BaLa3Mn4O10 (space group Cc, No. 9) | r2SCAN+U | spacing between the uppermost valence band and the next one of like spin 0.48 eV